Formula  Symmetry  Theory  Result
V3RhO9  C2/c, monoclinic  r2SCAN+SOC  spin-splitting energy ΔE (VB) 0.00 meV; spin-splitting coefficient α_VB 0.00 eV Å; magnitude of the conduction-band spin splitting 0.00 meV; conduction band spin splitting parameter α_c 0.00 eV Å
RhSCl  P3m1, trigonal  r2SCAN+SOC  spin-splitting energy ΔE (VB) 83 meV; magnitude of the conduction-band spin splitting 100 meV
TaBrCl4  P-1, triclinic  r2SCAN+SOC  spin-splitting energy ΔE (VB) 0.00 meV; spin-splitting coefficient α_VB 0.00 eV Å; magnitude of the conduction-band spin splitting 0.00 meV; conduction band spin splitting parameter α_c 0.00 eV Å
Ca2P2O7  C2/m  r2SCAN+SOC  spin-splitting energy ΔE (VB) 0.00 meV; spin-splitting coefficient α_VB 0.00 eV Å; magnitude of the conduction-band spin splitting 0.00 meV; conduction band spin splitting parameter α_c 0.00 eV Å
silver arsenate  C2/c, monoclinic  r2SCAN+SOC  spin-splitting energy ΔE (VB) 0.00 meV; spin-splitting coefficient α_VB 0.00 eV Å; magnitude of the conduction-band spin splitting 0.00 meV; conduction band spin splitting parameter α_c 0.00 eV Å
LiTlMoO4  Cm  r2SCAN+SOC  spin-splitting energy ΔE (VB) 18 meV; magnitude of the conduction-band spin splitting 51 meV; conduction band spin splitting parameter α_c 0.38 eV Å
AgBaLiGeS4  I-4, tetragonal  r2SCAN+SOC  spin-splitting energy ΔE (VB) 0.00 meV; magnitude of the conduction-band spin splitting 0.00 meV
AuKBrCl2  C2/m, monoclinic  r2SCAN+SOC  spin-splitting energy ΔE (VB) 0.00 meV; spin-splitting coefficient α_VB 0.00 eV Å; magnitude of the conduction-band spin splitting 0.00 meV; conduction band spin splitting parameter α_c 0.00 eV Å
HfSe2Cl12  Fdd2, orthorhombic  r2SCAN+SOC  spin-splitting energy ΔE (VB) 0.00 meV; magnitude of the conduction-band spin splitting 34 meV; conduction band spin splitting parameter α_c 0.12 eV Å
C17H19NO3  P21  r2SCAN+SOC  spin-splitting energy ΔE (VB) 0.00 meV; magnitude of the conduction-band spin splitting 0.00 meV
C5H12N2S  C2/c, monoclinic  r2SCAN+SOC  spin-splitting energy ΔE (VB) 0.00 meV; spin-splitting coefficient α_VB 0.00 eV Å; magnitude of the conduction-band spin splitting 0.00 meV; conduction band spin splitting parameter α_c 0.00 eV Å
MoH2Br8  C2/m, monoclinic  r2SCAN+SOC  spin-splitting energy ΔE (VB) 0.00 meV; spin-splitting coefficient α_VB 0.00 eV Å; magnitude of the conduction-band spin splitting 0.00 meV; conduction band spin splitting parameter α_c 0.00 eV Å
Ag2InAlO4  P-3m1  r2SCAN+SOC  spin-splitting energy ΔE (VB) 0.00 meV; spin-splitting coefficient α_VB 0.00 eV Å; magnitude of the conduction-band spin splitting 0.00 meV; conduction band spin splitting parameter α_c 0.00 eV Å
C6H8Cl2N2Pd  P2/c  r2SCAN+SOC  spin-splitting energy ΔE (VB) 0.00 meV; spin-splitting coefficient α_VB 0.00 eV Å; magnitude of the conduction-band spin splitting 0.00 meV; conduction band spin splitting parameter α_c 0.00 eV Å
PaTlF6  R-3m, rhombohedral  r2SCAN+SOC  spin-splitting energy ΔE (VB) 0.00 meV; spin-splitting coefficient α_VB 0.00 eV Å; magnitude of the conduction-band spin splitting 0.00 meV; conduction band spin splitting parameter α_c 0.00 eV Å
arsenic triselenide  P-3m1, trigonal  r2SCAN+SOC  spin-splitting energy ΔE (VB) 0.00 meV; spin-splitting coefficient α_VB 0.00 eV Å; magnitude of the conduction-band spin splitting 0.00 meV; conduction band spin splitting parameter α_c 0.00 eV Å
TiLaCsO4  P2_1/m, monoclinic  r2SCAN+SOC  spin-splitting energy ΔE (VB) 0.00 meV; spin-splitting coefficient α_VB 0.00 eV Å; magnitude of the conduction-band spin splitting 0.00 meV; conduction band spin splitting parameter α_c 0.00 eV Å
CuBi3S5  C2/m, monoclinic  r2SCAN+SOC  spin-splitting energy ΔE (VB) 0.00 meV; spin-splitting coefficient α_VB 0.00 eV Å; magnitude of the conduction-band spin splitting 0.00 meV; conduction band spin splitting parameter α_c 0.00 eV Å
cadmium telluride  P4_2/mnm, tetragonal  r2SCAN+SOC  spin-splitting energy ΔE (VB) 0.00 meV; spin-splitting coefficient α_VB 0.00 eV Å; magnitude of the conduction-band spin splitting 0.00 meV; conduction band spin splitting parameter α_c 0.00 eV Å
CaU2Si2O10(OH)2·5H2O  P21  r2SCAN+SOC  spin-splitting energy ΔE (VB) 0.00 meV; magnitude of the conduction-band spin splitting 1 meV
PbCPH6Br3  Pm, monoclinic  r2SCAN+SOC  spin-splitting energy ΔE (VB) 35 meV; spin-splitting coefficient α_VB 0.88 eV Å; conduction-band spin-orbit splitting Δ_SO 1.66 eV; magnitude of the conduction-band spin splitting 140 meV; conduction band spin splitting parameter α_c 1.9 eV Å
C8H8O2  P-1, triclinic  r2SCAN+SOC  spin-splitting energy ΔE (VB) 0.00 meV; spin-splitting coefficient α_VB 0.00 eV Å; magnitude of the conduction-band spin splitting 0.00 meV; conduction band spin splitting parameter α_c 0.00 eV Å
C8H6F8N4O8  P2_1/c, monoclinic  r2SCAN+SOC  spin-splitting energy ΔE (VB) 0.00 meV; spin-splitting coefficient α_VB 0.00 eV Å; magnitude of the conduction-band spin splitting 0.00 meV; conduction band spin splitting parameter α_c 0.00 eV Å
SnScAgS3  Pnma, orthorhombic  r2SCAN+SOC  spin-splitting energy ΔE (VB) 0.00 meV; spin-splitting coefficient α_VB 0.00 eV Å; magnitude of the conduction-band spin splitting 0.00 meV; conduction band spin splitting parameter α_c 0.00 eV Å
C13H15F3N2OS  P2_1, monoclinic  r2SCAN+SOC  spin-splitting energy ΔE (VB) 0.00 meV; magnitude of the conduction-band spin splitting 0.00 meV
Rb3AlSe3  C2/m  r2SCAN+SOC  spin-splitting energy ΔE (VB) 0.00 meV; spin-splitting coefficient α_VB 0.00 eV Å; magnitude of the conduction-band spin splitting 0.00 meV; conduction band spin splitting parameter α_c 0.00 eV Å
KSeO3F  P-3m1, trigonal  r2SCAN+SOC  spin-splitting energy ΔE (VB) 0.00 meV; spin-splitting coefficient α_VB 0.00 eV Å; magnitude of the conduction-band spin splitting 0.00 meV; conduction band spin splitting parameter α_c 0.00 eV Å
C14H14CdN4S2  P2_1/c, monoclinic  r2SCAN+SOC  spin-splitting energy ΔE (VB) 0.00 meV; spin-splitting coefficient α_VB 0.00 eV Å; magnitude of the conduction-band spin splitting 0.00 meV; conduction band spin splitting parameter α_c 0.00 eV Å
Cs2LiBi  Cmcm  r2SCAN+SOC  spin-splitting energy ΔE (VB) 0.00 meV; spin-splitting coefficient α_VB 0.00 eV Å; magnitude of the conduction-band spin splitting 0.00 meV; conduction band spin splitting parameter α_c 0.00 eV Å
SnCe2K2Se6  C2/m, monoclinic  r2SCAN+SOC  spin-splitting energy ΔE (VB) 0.00 meV; spin-splitting coefficient α_VB 0.00 eV Å; magnitude of the conduction-band spin splitting 0.00 meV; conduction band spin splitting parameter α_c 0.00 eV Å
C10H8N2O3S  P-1, triclinic  r2SCAN+SOC  spin-splitting energy ΔE (VB) 0.00 meV; spin-splitting coefficient α_VB 0.00 eV Å; magnitude of the conduction-band spin splitting 0.00 meV; conduction band spin splitting parameter α_c 0.00 eV Å
Sn2PaRb3S6  C2/m, monoclinic  r2SCAN+SOC  spin-splitting energy ΔE (VB) 0.00 meV; spin-splitting coefficient α_VB 0.00 eV Å; magnitude of the conduction-band spin splitting 0.00 meV; conduction band spin splitting parameter α_c 0.00 eV Å